{"compound": "AsP₃", "space_group": "#8", "method": "rVV10", "E_form [eV per atom]": 0.06}
{"compound": "BiTeSe₄", "space_group": "#10", "method": "DFT (r2SCAN)", "remark": "doubtful: it includes the strain energy of another functional's geometry", "E_form [eV per atom]": -0.07}
{"compound": "ordered Ba₀.₈₇₅Sr₀.₁₂₅S", "space_group": "#187", "method": "DFT (r2SCAN)", "E_form [eV per atom]": -2.36}
{"compound": "TaPt2", "space_group": "Pnma", "method": "SevenNet-0 (machine-learned potential)", "E_form [eV per atom]": -0.74}
{"compound": "γ-H4NBr", "space_group": "P4/nmm", "system": "sheet, 1 layer", "method": "mBEEF", "remark": "doubtful: it includes the strain energy of another functional's geometry", "E_form [eV per atom]": -0.51}
{"compound": "Zn₄Ni₄Co₄TiZr₃", "space_group": "#121", "method": "SevenNet-0 (machine-learned potential)", "remark": "doubtful: it relaxed to a cell whose proportions differ from the given one's by over 8%", "E_form [eV per atom]": -0.37}
{"compound": "CaLa2Pd2", "space_group": "P4/mbm", "method": "DFT (PBEsol)", "E_form [eV per atom]": -0.62}
{"compound": "Ag₃Cu₂Pt", "space_group": "#8", "method": "BEEF-vdW", "remark": "doubtful: it includes the strain energy of another functional's geometry", "E_form [eV per atom]": 0.05}
{"compound": "Pt₂HfSi₂", "space_group": "#139", "method": "DFT (PBEsol)", "E_form [eV per atom]": -0.76}
{"compound": "MgTi2C", "space_group": "R-3m", "method": "hybrid DFT (HSE06)", "remark": "doubtful: it includes the strain energy of another functional's geometry", "E_form [eV per atom]": -0.58}
{"compound": "SnAu₄Y", "space_group": "#123", "method": "r2SCAN+SOC", "remark": "doubtful: it includes the strain energy of another functional's geometry", "E_form [eV per atom]": -0.46}
{"compound": "ZrTi4Fe5", "space_group": "P4/mmm", "method": "MACE-MPA-0 (machine-learned potential)", "E_form [eV per atom]": -0.34}